First-principles data

transition-state theory on rev-vdW-DF2 predicts that an isolated Co adatom on the bare RuAl(110) surface (remark: the same calculation in r2SCAN+rVV10 missed its lab check on barriers) has an adatom hop rate per path along the easy diffusion direction at 25 °C of 6.4 s⁻¹, an adatom hop rate per path along the easy diffusion direction at 100 °C of 1400 s⁻¹, an adatom hop rate per path along the easy diffusion direction at 250 °C of 630000 s⁻¹ and an adatom hop rate per path along the easy diffusion direction at 400 °C of 1.9e+07 s⁻¹.
HISS predicts that Mg_In-H complex near the a-Al2O3/a-In3GaZn2O8 interface (2.4 Å into the amorphous In3GaZn2O8 from interface 1) (remark: one site in one model; includes a wider rearrangement of the stack; not checked against measurements) has a binding energy E_b referenced to an isolated H atom, positive for a bound state, with the defect charge unchanged at +1 of 3.62 eV, an energy released on binding a free H atom, with the Fermi level at the valence-band maximum of amorphous In3GaZn2O8 of 5.99 eV and a detachment energy of hydrogen as a free atom when the Fermi level lies at midgap of amorphous In3GaZn2O8 of 4.40 eV.
RPBE on rescaled r2SCAN geometries predicts that a free-standing (100) nanofilm (thickness 3.13 nm) of rhodium aluminide (Pm-3m) (21 atomic layers, both faces Al-terminated, 300 K, current along [011]) (remark: not checked against measurements) has a ballistic Landauer conductance per unit width at μ − E_F = -0.2 eV of 16.2 G₀/nm, a ballistic Landauer conductance per unit width at μ − E_F = -0.1 eV of 17.8 G₀/nm, a ballistic Landauer conductance per unit width at μ − E_F = +0.1 eV of 22.3 G₀/nm and a ballistic Landauer conductance per unit width at μ − E_F = +0.2 eV of 26.2 G₀/nm.
r2SCAN with semicore states gives an In atom (bonded to 6 O at 2.09 to 2.31 Å) in amorphous In-Ga-Zn oxide (In:Ga:Zn = 3:1:2) (defect-free, quenched sample 1) (remark: such values missed their lab check, which had only other elements; a learned potential made the glass) a ¹¹⁵In C_Q of 231 MHz.